gaseous SI, name: sulfur monoiodide / r2SCAN-D4//ωB97X-D3(BJ) / adiabatic IP: 8.89 eV
layered hexagonal AlN doped with 8.33 cat% Gd, held flat, ε$_{xx}$ = ε$_{yy}$ = +1% referred to the wurtzite phase's (0001) plane, one SQS realization, Al$_{44}$Gd$_{4}$N$_{48}$ / r2SCAN+rVV10 / mean Bader charge on Al atoms: 2.52 e / mean Bader charge on Gd atoms: 1.83 e / mean Bader charge on N atoms: -2.46 e
Cu(111) (clean surface), tetrakis(dimethylamido)hafnium adsorbed on a full inhibitor layer of pyridine (bound by pyridine → C5H4N* + ½ H2; 4.7 per nm²), 1.48 nm² supercell / r2SCAN+rVV10 / closest approach of the molecule's N to any inhibitor H atom: 2.43 Å / z-position of the precursor Hf relative to the top heavy atom of the undisturbed layer: 4.1 Å / net Bader charge on the adsorbed molecule: 0.01 e
gas-phase dissociative ionization e⁻ + SnCl2(NMe2)2 → SnCl2(NMe2)⁺ + NMe2 + 2 e⁻ / B2GP-PLYP-D3(BJ)//ωB97X-D3(BJ) (remark: not checked against measurements) / reaction threshold energy from thermochemistry at 0 K: 10.11 eV
an isolated pair of neutral Be and Tc atoms, lowest electronic state found, relative to the separate atoms / scalar-relativistic MP2 (remark: not checked against measurements) / E$_{int}$ at R = 0.8 Å: 80.97 eV / E$_{int}$ at R = 0.9 Å: 49.09 eV / E$_{int}$ at R = 1 Å: 30.06 eV / E$_{int}$ at R = 1.1 Å: 18.84 eV / E$_{int}$ at R = 1.2 Å: 11.54 eV / E$_{int}$ at R = 1.3 Å: 7.022 eV
amorphous InGaO_x (In/Ga = 3/1), O atom (bonded to 3 In and 1 Ga at 1.98 to 2.26 Å), quenched, defect-free, sample ID 4 / HSE06 on r2SCAN geometries (remark: such values missed their lab check; a learned potential made the glass) / C_Q(¹⁷O): 2.19 MHz
amorphous Al$_{2}$O$_{3}$ with 7.2 OH/nm², reaction Mo(CO)6 → Mo(CO)5* + CO at a full inhibitor layer of bis(dimethylamino)dimethylsilane (bound by SiMe2(NMe2)2 + H* → SiC4H12N* + C2H7N; 1.8 per nm²), less one molecule per cell,, 1.11 nm² supercell / optB88-vdW//r2SCAN+rVV10 (remark: not checked against measurements; one patch of a glass that a learned potential made; the slab has a lower form) / ΔE$_{r}$ for forming the adsorbed products from the non-interacting reactants: -0.50 eV / net reaction energy with reactants and products at infinite separation: -0.22 eV
model 2 of the SiO$_{2}$/Si(001) interface, Si atom (bonded to 1 H at 1.65 Å, 1 O at 1.72 Å and 3 Si at 2.39 to 2.43 Å; bonded to the added H; 2.1 Å into the Si from the interface) at interstitial H (charge -1; 3.1 Å into the Si from the interface) in a stack / HSE06 (remark: one small model of the interface) / ground-state IAO charge of Si: 0.52 e
hafnium oxide in Pca2$_{1}$, no. 29, interstitial H adjacent to C on the O site ($\mathrm{H_{i}}$–$\mathrm{C_{O}}$), charge -1, at a 4-fold site of O, C1 symmetry, local vibrational mode: the 2nd highest of 3, a bend or wag of H across its bond to C / r2SCAN / KE(defect H)/KE(mode): 0.97
alpha-quartz SiO2 in P3221, interstitial H, charge +1, atom: O with 1 H at 1.00 Å and 2 Si at 1.75 to 1.76 Å, 1.0 Å from the defect / HSE06 ΔSCF on r2SCAN geometries (remark: such values missed their lab check) / O 1s core-electron binding energy shift (ΔCEBE) relative to the pristine lattice: 3.85 eV
Al(CH3CH(CH2)CH3)Cl adsorbed on Al-terminated Al3Ta(110) / rev-vdW-DF2 / q$_{Bader}$(ads): -0.34 e / ΔΦ$_{ads}$ at an area of 1.4 nm² per adsorbate: -0.04 eV / highest-frequency harmonic mode of the adsorbate: 3000 cm-1
SiCl$_{2}$OC(CH$_{3}$)(CHC(CH$_{3}$)(O))(ads) → SiClOC(CH$_{3}$)(CHC(CH$_{3}$)(O))(ads) + Cl(ads) on NiSi(111) (Ni/Si-terminated) / RPBE//rev-vdW-DF2 (remark: the surface itself rearranges) / forward activation barrier from the adsorbed reactant: 0.69 eV
the gas-phase reaction BiH2(vinyl) → BiH3 + C2H2 / CCSD(T)//ωB97M-V (remark: not checked against measurements; a lower saddle may have been missed) / ΔH‡ (298 K), one step: 275.2 kJ/mol
gas-phase dissociation RhMe(CO)3⁻ → Rh(CO)3⁻ + CH3 / ωB97M-V//ωB97X-D3(BJ) (remark: not checked against measurements) / D(0 K): 1.11 eV
oxidative addition reaction CuCl + HI → CuHClI in the gas phase / PBE0-D3(BJ)//ωB97X-D3(BJ) (remark: the same calculation in ωB97M-V missed its lab check on activation energies) / 298 K activation enthalpy for the triplet channel measured from the separated-reactant asymptote: 196.5 kJ/mol
reaction IrO(Cp)* → Ir(Cp)* + O* on Ir(111) / rev-vdW-DF2 (remark: this method missed its lab check; the barrier may be far too high, as the path may not begin at the reactant's lowest pose) / forward activation barrier from the adsorbed reactant: 0.60 eV
silicon, S on a lattice site adjacent to B on a lattice site (SSi–BSi), charge 0, spin 1/2, about C3v symmetry, nucleus: Si with 4 Si at 2.36 Å, 9.33 Å from the atom with the most spin, mean of 3 alike / r2SCAN on HSE06 geometries (remark: probably depends on the cell's size; rough, as it's sensitive to the k-mesh; the isotropic part lacks core polarization) / isotropic part of the ²⁹Si hyperfine tensor: -17.5 MHz / anisotropic part b of the silicon-29 hyperfine interaction (where A∥ = a + 2b): -0.20 MHz
the aqueous cleavage of the Si-Ge bond of Si(GeH3)(OH)2-GeH3 (a cluster model of SiGe) by OH⁻, 3 further explicit waters, etchant at 1 mol/L, associative path / ωB97M-V/SMD//B3LYP-D4 (remark: this method missed its lab check; ωB97M-V's barriers for Ge and SiGe are far above those from measured etch rates) / free energy of activation ΔG$_{act}$ (25 °C, max. rise from reactants or any prior minimum): 49.2 kJ/mol / log10 of the Eyring rate constant per bond (s⁻¹) at 25 °C and 1 M etchant: 4.2 / log_10 of the per-bond second-order Eyring rate constant (M⁻¹ s⁻¹) at 25 °C in the dilute limit: 6.2
TiBr$_{4}$(g) + 2 SiCl$_{4}$(g) + 6 H$_{2}$(g) → TiSi$_{2}$(s) + 4 HBr(g) + 8 HCl(g) / optB88-vdW//rev-vdW-DF2 (remark: this method missed its lab check, putting depositions too far uphill) / reaction energy (electronic): 9.98 eV / free energy change of the reaction at 200 °C, 1 bar of each gas: 7.65 eV / free energy change of the reaction at 300 °C, 1 bar of each gas: 7.17 eV / free energy change of the reaction at 400 °C, 1 bar of each gas: 6.70 eV
the reaction NH* + O* → OH* + N* on Co/Si-terminated CoSi(100) / optB88-vdW//rev-vdW-DF2 (remark: the same calculation in rev-vdW-DF2 missed its lab check) / energy barrier measured from the isolated adsorbed reactants: 1.09 eV
gas-phase reaction Zr(NMe2)3(NEt2) → Zr(NMe2)2(NEt2) + NMe2 / r2SCAN-D4//PBE0-D3(BJ) (remark: not checked against measurements) / bond-breaking enthalpy at 298 K: 344.8 kJ/mol
gaseous V(OMe)4⁻, triplet, anion of: tetramethoxovanadium / ωB97X-D3(BJ) / centre-to-ligand V–O distance: 1.888 Å / smallest O–V–O bond angle: 106 ° / ∠(O–V–O)_max: 115 °
gas-phase dissociative electron attachment e⁻ + Ti(C5Me5)(OMe)2 → Ti(C5Me5)(OMe) + OCH3⁻ / B2GP-PLYP-D3(BJ)//ωB97X-D3(BJ) (remark: not checked against measurements) / reaction threshold energy from thermochemistry at 0 K: 3.08 eV
diplatinum silicide in I4/mmm, no. 139, interstitial N ($\mathrm{N_{i}}$) / r2SCAN + defect scattering theory (remark: not checked against measurements; another form has nearly the same energy) / orientationally averaged specific residual resistivity (dilute limit): 19.9 μΩ cm per at.% / a-axis residual resistivity per atomic percent in the dilute limit: 24.3 μΩ cm per at.% / dilute-limit defect resistivity per at.% for current along c: 11.2 μΩ cm per at.%
NH$_{3}$⁺ + AgCl + 2e⁻ fragmentation channel of gas-phase AgCl(NH$_{3}$) under electron impact / PBE0-D3(BJ)//ωB97X-D3(BJ) (remark: not checked against measurements) / reaction threshold energy from thermochemistry at 0 K: 11.28 eV
decomposition of surface-bound HN(CH$_{3}$)$_{2}$ to surface-bound CH$_{3}$NHCH$_{2}$ and hydrogen adatom on Mo(110) / rev-vdW-DF2 (remark: this method missed its lab check) / forward activation barrier from the adsorbed reactant: 0.61 eV / energy of the activated complex relative to the reactant in the gas phase: -0.70 eV
gas-phase reaction Ir(MeCp)(C4H6) → Ir(MeCp) + butadiene, C4H6: butadiene / CCSD(T)//PBE0-D3(BJ) (remark: not checked against measurements) / bond-breaking enthalpy at 298 K: 465.4 kJ/mol
free pair of neutral gallium and lutetium atoms, lowest potential curve found, separated-atom asymptote set to zero / scalar-relativistic LDA (remark: not checked against measurements) / E$_{int}$ at R = 2.4 Å: -1.957 eV
WSF$_{4}$⁺ → WF$_{4}$⁺ + S (gas phase) / ωB97M-V//ωB97X-D3(BJ) (remark: not checked against measurements) / D(0 K): 2.67 eV
ZrO$_{2}$ in the polar orthorhombic Pca2_1 phase, (001) thin film, -2% biaxial misfit strain, collective polarization reversal passing through the tetragonal structure / r2SCAN+rVV10 / transition-state volume per cation: 33.04 Å3 / calculated bandgap (at the transition state): 4.70 eV
S grain boundary diffusion along the Σ9 (221)[1-10] symmetric tilt boundary in fcc Ag / PBEsol (remark: the same calculation in r2SCAN missed its lab check) / migration barrier of the S_Ag–V_Ag complex in the [1-10] direction: 0.32 eV / migration barrier of the S_Ag–V_Ag complex in the [11-4] direction: 0.69 eV / diffusion barrier of the S interstitial or interstitialcy along [1-10]: 0.42 eV
GaAs (F-43m) with Be replacing 3.7% of the Ga atoms (8.1×10²⁰ cm⁻³), periodically repeated neutral dopants, lattice constants fixed at the undoped r2SCAN values, no SOC / TASK on r2SCAN geometries (remark: not checked against measurements) / hole Fermi energy measured down from the top of the valence band: 0.257 eV / energy difference between the conduction band edge and the Fermi level (E$_{c}$ − E$_{F}$): 1.823 eV